First-principles data

Crystal & Symmetry & Theory & Theoretical band-gap energy [eV] & experimental value \\
\hline
O32 S8 Te7 Zr1 & P1, no. 1 & HSE06 & 4.24 & - \\
LiGe3AsTe5 & Cm & HSE06 & 0.46 & - \\
Ba1 O7 Rb2 Ta2 & I4/mmm, no. 139 & HSE06 & 3.59 & - \\
Bi1 Ga24 In7 O48 & Cm, no. 8 & B3LYP & 2.71 & - \\
CuScSnS3 & Cmc21 & HSE06+D3 & 1.66 & - \\
Sb3 Te6 Y1 & P21/m, no. 11 & G0W0 with spin-orbit coupling & 0.62 & - \\
wurtz-stannite Li2CdSiS4 & - & HSE06 & 3.88 & band gap 3.76 eV (orthorhombic) \\
O8 Ti4 V1 & P1, no. 1 & r²SCAN+U+rVV10 & 0.57 & - \\
Be1 Li1 N1 & P21/c, no. 14 & evGW0 & 4.89 & - \\
Ba4Sn11OsO16 & P1 & HSE06 & 2.08 & - \\
Ba3 Ni1 O4 & R-3c, no. 167 & HSEsol & 3.54 & - \\
C1 Th2 & R-3m, no. 166 & r²SCAN & 0.00 & - \\